Simulation summary

| Crystal | System | Theory | Remark | Stable charge from the valence band maximum to the conduction band minimum of In0.5Ga0.5As [e] |
|---|---|---|---|---|
| oxygen vacancy with an added hydrogen atom near the interface of Al2O3 deposited on cation-terminated In0.5Ga0.5As(001) | 0.1 Å into the In0.5Ga0.5As from interface 1, the upper cation-terminated (001) face of In0.5Ga0.5As against Al2O3 | HISS | one site in one model; shallow levels aren't counted; the passivant doesn't stay bonded at the defect | 1 |